Computed values

When CdZn₅S₄Te₂ (Cm) is calculated with DFT-PBEsol (remark: doubtful), the harmonic mean of the directional hole effective masses is 0.341 m_e.

We ran DFT-PBEsol on CsSrH₂F (P4/mmm) (under 1 GPa) and found that its V/N is 21.0 Å³/atom.

We ran DFT-PBEsol on Cs3RbAu2P2 (Pm) and found that its harmonic mean of the directional hole effective masses is 0.905 m_e, its shear modulus (VRH average) is 6.93 GPa, its polycrystalline Young's modulus (Hill) is 18.61 GPa, its Hill-averaged Poisson ratio is 0.342 and its isotropic aggregate VP is 2.196 km s⁻¹.

We ran DFT-HSE06 on hexagonal YSi₂ (remark: without LO-TO splitting) and found that its top zone-centre optical mode is 419 1/cm.